With B3LYP-D4/C-PCM, we obtain for the aqueous-phase reaction of HF2⁻ and NH4⁺ with the silicon cluster model Si(SiH3)(OH)2-SiH3 that breaks the Si–Si bond (3 more waters included explicitly, 1 mol dm⁻³ etchant with its components already associated, proceeds associatively) (remark: this method missed its lab check) a G(top) − G(bottom) at 25 °C for the two points that set the ωB97M-V barrier of 73.0 kJ/mol.
With B3LYP-D4/C-PCM, we obtain for the aqueous cleavage of the Ta-O bond of TaO(OH)2-OTaO(OH)2 (a cluster model of Ta2O5) by HF with H3O⁺ (3 further explicit waters, etchant at 1 mol/L, its parts already together, a path on which the metal first binds the new group) (remark: this method missed its lab check; the metal has fewer neighbors than in many solids, so may react far more easily than its film; the metal may hold too few waters; ωB97M-V's barriers on metals are below measured ones; forms with a further bridge, which can be much lower, were left out) a G(top) − G(bottom) at 25 °C for the two points that set the ωB97M-V barrier of 68.8 kJ/mol.
Calculations on the silicon nitride wet-etch step in which two HF molecules cleave the Si-N bond of the model cluster Si(NHSiH3)2F-NHSiH3 in water (3 more waters included explicitly, 1 mol dm⁻³ etchant with its components already associated, proceeds associatively) with B3LYP-D4/C-PCM (remark: this method missed its lab check; ωB97M-V's Si-N barriers are far below those from measured etch rates) yield a G(top) − G(bottom) at 25 °C for the two points that set the ωB97M-V barrier of 47.6 kJ/mol.
Calculations on the Si–Si bond-breaking reaction in H2O solution between the OH⁻ anion and a corner Si(OH)-Si unit of the H-saturated Si10 cage representing a silicon (111) facet (3 more waters included explicitly, 1 mol dm⁻³ etchant, proceeds directly with no adduct) with B3LYP-D4/C-PCM (remark: this method missed its lab check; a lower path may exist) yield a G(top) − G(bottom) at 25 °C for the two points that set the ωB97M-V barrier of 91.9 kJ/mol.
Calculations on the aqueous cleavage of the Ga-N bond of Ga(OH)2(H2O)-NH2 (a cluster model of GaN) by OH⁻ (3 further explicit waters, etchant at 1 mol/L, hydrolysis) with B3LYP-D4/C-PCM (remark: this method missed its lab check; the metal has fewer neighbors than in many solids, so may react far more easily than its film; the metal may hold too few waters; ωB97M-V's barriers on metals are below measured ones) yield a G(top) − G(bottom) at 25 °C for the two points that set the ωB97M-V barrier of 3.3 kJ/mol.
Calculations on the aqueous cleavage of the Si-F bond of Si(OSiH3)2(OH)-F (a cluster model of fluorinated SiO2) by water (associative pathway in pure water, 3 extra explicit H2O) with B3LYP-D4/C-PCM (remark: this method missed its lab check) yield a G(top) − G(bottom) at 25 °C for the two points that set the ωB97M-V barrier of 68.0 kJ/mol.
Calculations on the aqueous cleavage of the Si-Si bond of Si(AsH2)(SiH3)(OH)-SiH3 (a cluster model of silicon with arsenic) by water (microsolvated by 3 additional waters, in pure water, direct adduct-free channel) with B3LYP-D4/C-PCM (remark: this method missed its lab check) yield a G(top) − G(bottom) at 25 °C for the two points that set the ωB97M-V barrier of 119.0 kJ/mol.